Simulation summary

[PBEsol] Ni3Ag2Cu2 (space group C2/m): wavenumber of the lowest-lying optical phonon at the Brillouin zone centre (negative if imaginary) = 113.1 cm⁻¹
[MACE-MPA-0+D3(BJ) (machine-learned potential)] K2O (space group R-3m): wavenumber of the lowest-lying optical phonon at the Brillouin zone centre (negative if imaginary) = 65.20 cm⁻¹
[r2SCAN+D3(BJ)] C22H12N2O2S (space group P-1), at 0.5 GPa (remark: doubtful: the cell isn't fully relaxed): wavenumber of the lowest-lying optical phonon at the Brillouin zone centre (negative if imaginary) = 37.27 cm⁻¹
[PET-OMAD-S (machine-learned potential)] B6NbSc2 (space group P6/mmm): wavenumber of the lowest-lying optical phonon at the Brillouin zone centre (negative if imaginary) = 260.6 cm⁻¹